Calculated properties

quartz (O2Si) (P3221), B-Na pair (B_{Si}–Na_{i}), charge 0, C1 symmetry, local vibrational mode: the 2nd highest of 3, in a phonon gap by r²SCAN → angle of the motion from the c axis (for the defect's B) 38 degrees